Computed values

Crystal	Space group	Functional	Result
CrBr2Cl	C2/m	r2SCAN+U+rVV10	elastic constant (C44) 4.4 GPa; elastic constant (C55) 6.1 GPa; elastic constant (C66) 21.8 GPa; elastic constant (C15) -0.1 GPa; elastic constant (C25) -0.5 GPa; elastic constant (C35) -0.5 GPa
aluminum titanium nitride (AlTi3N4)	Pm-3m	r2SCAN	calculated band gap 0.00 eV